Crystal  System  Method  ΔE_def(sheet) [eV]
lone indium (In) atom on free-standing pristine monolayer h-BN, lattice stretched 2% in both in-plane directions  transition-state structure for through-plane migration across the sheet  r2SCAN+rVV10  12.84